DFT results

HfO2/SiO2 doped with Al on (001)-oriented Si, O atom (bonded to 2 Si at 1.62 to 1.63 Å with an angle of 143°; 3.3 Å from the defect's centre; 1.0 Å into the amorphous SiO2 from the Si/SiO2 interface at the channel's lower face) at a Si dangling bond (backed by three Si) (charge +1; 1.0 Å into the Si from the Si/SiO2 interface at the channel's lower face) in a stack
functional: HSE06 hybrid DFT
remark: one small model of the interface
ground-state intrinsic atomic orbital (IAO) charge on the oxygen atom: -0.89 e

SiO2 layer on the (111) surface of silicon, O atom (bonded to 2 Si at 1.63 to 1.67 Å with an angle of 138°; 3.7 Å from the defect's centre; 0.8 Å into the amorphous SiO2 from the interface) at a Si dangling bond (backed by three Si, a centre of the Pb family) (charge -1; 0.4 Å into the Si from the interface) in a stack
functional: HSE06 hybrid DFT
remark: one small model of the interface
ground-state intrinsic atomic orbital (IAO) charge on the oxygen atom: -0.90 e

4H-SiC/SiO2 heterostructure formed on the polar faces (model no. 3), O atom (bonded to 2 Si at 1.59 to 1.60 Å with an angle of 162°; 3.4 Å from the defect's centre; 1.9 Å into the amorphous SiO2 from the interface at the C face (000-1) of 4H-SiC) at a C dangling bond (backed by three Si) with added F (charge 0; at the interface at the C face (000-1) of 4H-SiC) in a stack
functional: HSE06 hybrid DFT
remark: one small model of the interface
ground-state intrinsic atomic orbital (IAO) charge on the oxygen atom: -0.92 e

monoclinic-phase (001) HfO2 on top of a-SiO2, O atom (bonded to 1 Si at 1.59 Å and 1 Hf at 2.01 Å with an angle of 142°; 1.3 Å from the defect's centre; 0.4 Å into the amorphous SiO2 from the interface) at an O vacancy (charge +2; 0.2 Å into the monoclinic HfO2 from the interface) in a stack
functional: HSE06 hybrid DFT
remark: one small model of the interface; includes a wider rearrangement of the stack; atoms move off their sites; the defect has rebonded away from its first site; not converged with the cell's size
ground-state intrinsic atomic orbital (IAO) charge on the oxygen atom: -0.86 e